First-principles data

| compound | space group | system | theory | remark | CBM effective mass [m_0] |
|---|---|---|---|---|---|
| C6BrI2N3O6 | C2 | - | N12 | doubtful | 5.92 |
| GaCrB₂O₆ | R3̄ | +1.5% uniaxial deformation along [0001] | AK13 | doubtful | 4.60 |